{"compound": "a-SiO2 surface at a coverage of 4.1 OH/nm²", "system": "band of the O-H stretch of OH bonded to Si (2 modes per cell) at the reacting site before the step O-H* + Si(nPr)(OMe)3 → O-Si(OMe)3* + C3H8, 1.5 nm² cell", "method": "r2SCAN+rVV10", "remark": "such values missed their lab check in r2SCAN+rVV10; one small patch, and a learned potential made the glass", "harmonic frequency ω of the band's lowest-frequency mode [1/cm]": 3831, "harmonic wave number of the uppermost mode in the band [1/cm]": 3861, "harmonic IR band position for out-of-plane polarization [1/cm]": 3859, "harmonic vibrational wavenumber for polarisation in the surface plane [1/cm]": 3835}
{"compound": "Si(100)-(2×1):H,NH2 (one of each per dimer, NH2 at the same end of every dimer in a row)", "system": "band of the wag of NH2 bonded to Si (4 modes per cell) at the reacting site before the step N-H* + MoO2Cl2 → N-MoO2Cl* + HCl, 1.2 nm² cell", "method": "r2SCAN+rVV10", "harmonic frequency ω of the band's lowest-frequency mode [1/cm]": 534, "harmonic wave number of the uppermost mode in the band [1/cm]": 549}